[r2SCAN + a Boltzmann-Landauer line model] polycrystalline hcp Ru interconnect line with no liner, trench AR 2, 295 K, non-specular walls, grains one line-width long (remark: not checked against measurements; some of the line model's inputs missed their lab checks; the functionals differ widely on the bulk resistivity; the grain boundaries' resistance may not be converged): total resistivity (8 nm wide trench) = 20.0 μΩ cm, total resistivity (10 nm wide trench) = 17.3 μΩ cm, total resistivity (15 nm wide trench) = 13.6 μΩ cm, total resistivity (20 nm wide trench) = 11.8 μΩ cm, total resistivity (50 nm wide trench) = 8.56 μΩ cm
[r2SCAN + a Boltzmann-Landauer line model] polycrystalline fcc Au interconnect line with no liner, trench AR 2, 295 K, non-specular walls, grains one line-width long (remark: not checked against measurements; some of the line model's inputs missed their lab checks; the functionals differ widely on the bulk resistivity; the grain boundaries' resistance may not be converged; the grain boundaries' resistance may depend on the cell): total resistivity (8 nm wide trench) = 13.5 μΩ cm, total resistivity (10 nm wide trench) = 11.4 μΩ cm, total resistivity (15 nm wide trench) = 8.50 μΩ cm, total resistivity (20 nm wide trench) = 7.05 μΩ cm, total resistivity (50 nm wide trench) = 4.45 μΩ cm